First-principles data

bare monoclinic HfO2(-111), one impact of a neutral 25 eV F atom, incident along the normal, aimed at a point 0.1 Å from the highest Hf atom, on a line that passes 1.69 Å from O at the top and 0.10 Å from Hf 0.9 Å below the top, slab at 0 K | r2SCAN molecular dynamics (remark: not checked against measurements; the pseudopotentials make the closest collision's repulsion too high; the total energy wasn't well conserved; one trajectory, not a mean) | kinetic energy of the reflected F: 14.72 eV | share of its energy that the reflected F keeps: 58.9 %